Ti2MoC3 (space group Pnma) / r2SCAN / formation energy -0.75 eV atom⁻¹
α-germanium(II) selenide (space group Pnma, No. 62), substitutional Si on the Ge site, substituted fraction x = 1/16 / r2SCAN+rVV10 / a 10.97 Å / unit cell dimension b 3.782 Å / lattice parameter c 4.572 Å / average distance from the impurity site to the 3 nearest atoms 2.456 Å / atomic volume change ΔΩ/Ω0 -0.408 %
NiCuAl (space group Cmcm, No. 63) / PBEsol / minimum optical phonon frequency ω_min at the Γ point (imaginary modes negative) 90.95 cm-1
CaAuSb (space group P63mc, No. 186), (11-20) surface plane, 4.6 Å thick film / TASK / E_vac − E_VBM 3.38 eV
Pd5Se4 (space group P21/c, No. 14), (100) surface plane, 12.9 Å thick film / PET-OMAD-S (machine-learned potential) / γ_surf 1.04 J m⁻²
BaCa2Zn2Ga2 (space group R-3m, No. 166), (11-20) surface plane, 9.1 Å thick film / PBEsol / WF 3.18 eV
ZrNi4Ag (space group F-43m), Cu substituting for Ag, 1 in 4 / MS0 (remark: doubtful: it includes the strain energy of another functional's geometry) / ΔE_sub -0.05 eV
Zr3Au3Cu2 (space group P-62m, No. 189), (10-10) surface plane, 11.9 Å thick film / SOGGA / near-Fermi-level density of states (DOS, window half-width ≈ 0.2 eV) 1.008 states/eV per atom
Mn2SCl2 (space group C2/m, No. 12), neutral Cl vacancy, 30-atom simulation cell, with respect to the elemental phases / r2SCAN (remark: doubtful: it includes the strain energy of another functional's geometry) / E_f 4.28 eV
IrIn2O6 (space group Pnnm, No. 58) / SOGGA / near-Fermi-level density of states (DOS, window half-width ≈ 0.4 eV) 0.558 states/eV per atom
BaNb6ZnO9 (space group I212121, No. 24), large pair separation / HSE12s (remark: doubtful: it includes the strain energy of another functional's geometry) / E(pair) − E(isolated defects) 0.279 eV
Pb3SnO6 (space group R-3), Bi substituting for Sn, 1 in 4 / PET-OMAD-S (machine-learned potential) / ΔE_sub 2.09 eV